Calculated properties

[r²SCAN] germanium (Ge), interstitial phosphorus diffusion, 1+ charge state: E_m (3D) = 0.38 eV
[HSE06] ferroelectric orthorhombic zirconium dioxide, point defect V_Zr: (−/2−) double acceptor level above the valence band = 1.83 eV, (−/2−) double acceptor level below the conduction band = 3.67 eV, (2−/4−) transition level above the valence band = 1.91 eV, (2−/4−) transition level below the conduction band = 3.59 eV
[HSE06] Al1 In2 Sb3 (001) surface (space group I-4m2), a half-occupied layer of In termination above Sb and In, from the bulk band edges: IP = 4.59 eV
[r2SCAN+rVV10] AgIn(Te1−xSex)2 (x = 0.75) (space group I-42d), randomly substituted solid solution: average volume per atom = 28.9 Å^3/atom
[r²SCAN] Ca1 N2 Ti1 (space group Pmmn), neutral point defect V_N, Wyck. 2b, frac. coords. 0.25 0.75 0.52, N-rich environment: formation energy E_f = 2.81 eV
[r²SCAN] Mg0.125Cu0.875WO4 (space group P2/c), random alloy (remark: The cell didn't keep the structure that is given, since it was strained by 7%, so its values are those of a distorted form): formation energy per atom = -1.90 eV atom⁻¹
[r²SCAN] LaxSc1−xVO4 (x = 0.875) (space group I4_1/amd), randomly substituted solid solution: formation energy per atom = -3.25 eV atom⁻¹
[r2SCAN with HSE06 band edges] magnesium orthovanadate (Mg3V2O8) (space group R-3m), point defect H_i: (+/0) donor level above the valence band = 3.14 eV, (+/0) donor level below the conduction band = 1.84 eV
[r2SCAN with HSE06 band edges] double perovskite Ba2MgWO6 (space group Fm-3m), N on O's site: (0/−) acceptor level above the valence band = 1.68 eV, (0/−) acceptor level below the conduction band = 2.64 eV
[r2SCAN with HSE06 band edges] Ag1 Bi3 O10 P2 (space group P1), point defect V_Ag (remark: further charges may be stable): ZPL position for electron capture by a center of charge 0 = 2.56 eV, lattice relaxation energy for electron capture by the 0 charge state = 1.06 eV, mean phonon energy of the q → q − 1 electron-capture transition with q = 0 = 55 meV, classical energy barrier to non-radiative electron capture by the defect in charge state 0 = 0.53 eV, vertical emission energy for radiative electron capture by the 0 state = 1.50 eV, emission linewidth at room temperature for electron capture by the 0 charge state = 0.64 eV
[r2SCAN+rVV10 with HSE06 band edges] Mg2HgTe3 (space group Cc), La on Hg's site, in the growth that favours it most: formation energy with the Fermi level at midgap = 1.68 eV
[r²SCAN] anatase titania, interstitial nitrogen diffusion, 3+ charge state: E_m (3D) = 1.64 eV
[HSE06] indium(III) phosphide (InP), (V_P–Be_In) defect complex: binding energy for (Be_In–V_P)²⁺ formed from Be_In⁻ + V_P³⁺ (> 0 is attractive) = 1.25 eV, binding energy for (Be_In–V_P)⁰ formed from Be_In⁻ + V_P⁺ (> 0 is attractive) = 0.72 eV
[r2SCAN+rVV10] AgInxGa1−xSe2 (x = 0.25) (space group I-42d), randomly substituted solid solution: formation energy per atom = -0.51 eV atom⁻¹
[r2SCAN with HSE06 band edges] Ga3Al2P3S3 (space group Pmm2), Mg on Al's site (remark: further charges may be stable): (0/−) acceptor level above the valence band = 0.90 eV, (0/−) acceptor level below the conduction band = 1.78 eV
[r2SCAN+rVV10 with HSE06 band edges] Ge1 S2 Tl1 (space group Pnma), point defect H_i, in the growth regime where the defect forms most readily: defect formation energy ΔH_D,q (q = +1, E_F = E_V) = -0.25 eV, defect formation energy ΔH_D,q (q = -1, E_F = E_V) = 2.85 eV
[r2SCAN+rVV10 with HSE06 band edges] Li1 O2 Rb5 Te1 (space group P4/mmm), point defect N_Te: number of unpaired electrons (q = +1) = 2, number of unpaired electrons (q = 0) = 1
[r²SCAN] Ba3 In1 La1 O6 (12-32) surface (space group R-3c), a half-occupied layer of La2O2 termination above O, Ba and 2 O, from the bulk band edges: CBM depth below vacuum = 0.27 eV
[r2SCAN with HSE06 band edges] BiNbO4 (space group P-1), Pb on Bi's site, site 2i at 0.27 0.12 0.63, in the growth that favours it most: defect formation energy ΔH_D,q (q = +1, E_F = E_V) = 0.21 eV, defect formation energy ΔH_D,q (q = 0, E_F = E_V) = 1.33 eV, defect formation energy ΔH_D,q (q = -1, E_F = E_V) = 2.13 eV
[HSE06] BZO (BaZrO3) (space group I4/mcm), point defect Ni_Zr (remark: further charges may be stable): (2+/0) transition level above the valence band = 0.97 eV, (2+/0) transition level below the conduction band = 3.73 eV, (0/2−) transition level above the valence band = 1.01 eV, (0/2−) transition level below the conduction band = 3.69 eV
[r²SCAN] Er2 Ge5 Ru3 (101) surface (space group Ibam), Ru termination above Ge: surface formation energy = 1.32 J m⁻²
[r2SCAN+rVV10 with HSE06 band edges] Ge1 Rb2 S3 (space group C2/m), point defect V_Rb, lattice site 4i, frac. coords [0.08, 0, 0.36] (remark: further charges may be stable): emission linewidth at room temperature for electron capture by the 0 charge state = 0.50 eV
[r2SCAN+rVV10] Ag1 Ba1 Se3 Y1 (011) surface (space group Cmcm), Ag termination above Se: outward shift δz of outer Ag atoms with respect to mid-slab = -0.18 Å
[HSE06] hafnon (hafnium orthosilicate), (V_Hf–Ti_Hf) defect complex (remark: the host may rearrange around Ti_Hf–v_Hf(+1)): μ_spin(q = +1) = 1 μB